{"formula": "Ge2NiF6", "sg": "P-3", "xc": "r²SCAN+SOC", "net moment [μB/atom]": 0.22}
{"formula": "Cu4Fe2SiGeS8", "sg": "Pm", "xc": "HISS", "net moment [μB/atom]": 0.50}
{"formula": "NbCoNiSi2", "sg": "I-4m2", "xc": "r²SCAN+rVV10", "net moment [μB/atom]": 0.22}
{"formula": "Ni3Zn", "sg": "Pm-3m", "xc": "r²SCAN+rVV10", "net moment [μB/atom]": 0.36}
{"formula": "Fe2RuCd3", "sg": "P4/mmm", "xc": "HSE06", "net moment [μB/atom]": 1.14}
{"formula": "MnCo2Pb3", "sg": "Cmmm", "case": "on the lattice of MnCo2Sn3", "xc": "HSE06", "remark": "doubtful: it relaxed to a cell whose proportions differ from the given one's by over 8%", "net moment [μB/atom]": 1.23}
{"formula": "Ti2FeIr2PdAl2", "sg": "P-4m2", "xc": "WC", "net moment [μB/atom]": 0.07}
{"formula": "Fe2Ga2S5", "sg": "P-3m1", "case": "+2.4% uniaxial strain along [11-20], other dimensions held", "xc": "LDA", "remark": "not the ground state", "net moment [μB/atom]": 0.82}
{"formula": "BaMnSO", "sg": "P2_1/m", "case": "-1% biaxial strain in the (010) plane", "xc": "r²SCAN+rVV10", "net moment [μB/atom]": 0.00}
{"formula": "Cs2NaFeCl6 double perovskite", "sg": "Fm-3m", "xc": "HSE06", "net moment [μB/atom]": 0.50}
{"formula": "Co2AlGe", "sg": "P4/mmm", "case": "on the lattice of Co2AlSi", "xc": "HSE12s", "net moment [μB/atom]": 0.44}
{"formula": "MnZrF6", "sg": "R-3", "xc": "LDA", "net moment [μB/atom]": 0.62}
{"formula": "CoCu2In2", "sg": "P3m1", "xc": "r2SCAN", "remark": "doubtful", "net moment [μB/atom]": 0.29}
{"formula": "L12 CrNi3", "sg": "Pm-3m", "case": "-1% uniaxial strain along [001]", "xc": "AM05+SOC", "net moment [μB/atom]": 0.54}
{"formula": "Cr7Ir", "sg": "I4/mmm", "xc": "PBEsol", "remark": "doubtful", "net moment [μB/atom]": 0.14}
{"formula": "Cu2MnSiSe2Te2", "sg": "Fmm2", "xc": "HSE06", "net moment [μB/atom]": 0.62}
{"formula": "Fe3CoB2", "sg": "Fmm2", "xc": "HSE06", "net moment [μB/atom]": 1.66}
{"formula": "Fe3PbGe2", "sg": "P-6m2", "case": "on the lattice of Fe3Sn2Pb", "xc": "HSE06", "net moment [μB/atom]": 1.47}
{"formula": "Co3Ag3O4", "sg": "R-3m", "xc": "r2SCAN", "remark": "not the ground state", "net moment [μB/atom]": 0.80}
{"formula": "LaNiO4", "sg": "P-1", "case": "-1% uniaxial strain along [001]", "xc": "PBEsol", "net moment [μB/atom]": 0.16}
{"formula": "NbFe4", "sg": "I4/mmm", "xc": "r2SCAN", "net moment [μB/atom]": 1.78}
{"formula": "Mo3Rh2Co", "sg": "P-6m2", "case": "at 4 GPa", "xc": "LDA", "net moment [μB/atom]": 0.05}
{"formula": "Mg2VO3", "sg": "C2/m", "xc": "HSE06", "net moment [μB/atom]": 0.00}
{"formula": "Mn3Sn", "sg": "P4mm", "xc": "PBEsol", "net moment [μB/atom]": 0.00}